Simulation summary

[rSCAN] NbVS2Se2, sheet (remark: doubtful: it includes the strain energy of another functional's geometry): energy of mixing from VSSe and NbSSe as such sheets = -11.30 meV/atom